Calculated properties

## rhombohedral K$_{2}$Ge$_{2}$O$_{3}$ (space group R$\bar{3}$m)
TASK results
computed E$_{g}$,dir^TASK − E$_{g}$,fund^TASK: 0.00 eV

## Hf3Sb2O9 (space group C2)
TASK results
computed E$_{g}$,dir^TASK − E$_{g}$,fund^TASK: 0.30 eV

## wurtzite GaN (space group P63mc)
TASK results
computed E$_{g}$,dir^TASK − E$_{g}$,fund^TASK: 0.00 eV

## tetragonal CaGeAs$_{2}$ (space group I$\bar{4}$2d)
TASK results
computed E$_{g}$,dir^TASK − E$_{g}$,fund^TASK: 0.88 eV

## LiBaMgGaS4 (space group I-4)
TASK results
computed E$_{g}$,dir^TASK − E$_{g}$,fund^TASK: 0.15 eV

## hexagonal boron nitride (space group P6$_{3}$/mmc)
TASK results
computed E$_{g}$,dir^TASK − E$_{g}$,fund^TASK: 0.39 eV

## rhombohedral BC$_{2}$N (space group R3m)
TASK results
computed E$_{g}$,dir^TASK − E$_{g}$,fund^TASK: 2.20 eV

## LiRhO2 (space group Fd-3m)
TASK results
computed E$_{g}$,dir^TASK − E$_{g}$,fund^TASK: 0.00 eV

## wurtzite beryllium telluride (space group P6$_{3}$mc)
TASK results
computed E$_{g}$,dir^TASK − E$_{g}$,fund^TASK: 0.65 eV

## hexagonal ordered Na$_{0.5}$Li$_{0.5}$BC (space group P$\bar{6}$m2)
TASK results
computed E$_{g}$,dir^TASK − E$_{g}$,fund^TASK: 0.64 eV

## orthorhombic silicon (space group Imma)
TASK results
computed E$_{g}$,dir^TASK − E$_{g}$,fund^TASK: 0.00 eV

## monoclinic indium monosulfide (space group C2/m)
TASK results
computed E$_{g}$,dir^TASK − E$_{g}$,fund^TASK: 0.21 eV

## tolovkite (IrSbS) (space group P213)
TASK results
computed E$_{g}$,dir^TASK − E$_{g}$,fund^TASK: 0.18 eV

## hexagonal Si$_{8}$H$_{3}$Br$_{3}$ (space group P6$_{3}$)
TASK results
computed E$_{g}$,dir^TASK − E$_{g}$,fund^TASK: 0.08 eV

## K6Mg3H4F8 (space group I-4m2)
TASK results
computed E$_{g}$,dir^TASK − E$_{g}$,fund^TASK: 0.02 eV

## Be2PF (space group R-3m)
TASK results
computed E$_{g}$,dir^TASK − E$_{g}$,fund^TASK: 0.98 eV

## orthorhombic antimony oxysulfide (space group Pnma)
TASK results
computed E$_{g}$,dir^TASK − E$_{g}$,fund^TASK: 0.00 eV

## In2GeSe4 (space group P63mc)
TASK results
computed E$_{g}$,dir^TASK − E$_{g}$,fund^TASK: 0.59 eV

## WAs2Te2 (space group R3m)
TASK results
computed E$_{g}$,dir^TASK − E$_{g}$,fund^TASK: 0.18 eV

## tetragonal CaBeBCN (space group P4/mbm)
TASK results
computed E$_{g}$,dir^TASK − E$_{g}$,fund^TASK: 0.10 eV

## orthorhombic tin dioxide (space group Pbcn)
TASK results
computed E$_{g}$,dir^TASK − E$_{g}$,fund^TASK: 0.00 eV

## orthorhombic silver indium sulfide (space group Pna2$_{1}$)
TASK results
computed E$_{g}$,dir^TASK − E$_{g}$,fund^TASK: 0.00 eV

## tetragonal NaLi$_{2}$Ca$_{3}$Mg$_{3}$SbAs$_{2}$Te$_{3}$ (space group P4/nmm)
TASK results
computed E$_{g}$,dir^TASK − E$_{g}$,fund^TASK: 0.06 eV

## hexagonal ordered Rb$_{0.5}$Na$_{0.5}$NbSe$_{2}$ (space group P6$_{3}$/mmc)
TASK results
computed E$_{g}$,dir^TASK − E$_{g}$,fund^TASK: 0.27 eV